bare MgO(100), surface Mg atom (bonded to 5 O, and to C of the adsorbate; 0.2 Å above the adsorbate-free surface's top heavy atom) beside intact adsorbed hexafluorobutadiene, coverage 0.71 per nm²
functional: r2SCAN ΔSCF on r2SCAN+rVV10 geometries
remark: its lab check passed, but had no case like this; its calibration, in a metal, may not carry over; at best metastable, as a reacted form is lower
Mg 2p3/2 BE (vs. E_vac of the adsorbate-free surface, one-point calibration to experiment): 53.88 eV